HISS gives an O vacancy near the interface of amorphous SiO2 on amorphous InGaZnO4 (model 2) (3.2 Å into the amorphous InGaZnO4 from interface 1) (remark: one site in one model; one charge is only metastable; the defect moves or rebonds away from this site; an unsure charge correction; a lower structure may be missing; the same calculation in HSE06 missed its lab check) a transition level above valence band of amorphous InGaZnO4 (+2/+1) of 4.63 eV. HISS predicts that an O vacancy with added NH near the a-Al2O3/a-InGaZnO4 interface (6.4 Å into the a-InGaZnO4 from interface 1) (remark: one site in one model; a metastable level in HSE06; the passivant doesn't stay bonded at the defect; includes a wider rearrangement of the stack; an unsure charge correction; its depth differs with its charge; the same calculation in HSE06 missed its lab check) has a transition level above valence band of amorphous InGaZnO4 (+5/+4) of 1.49 eV.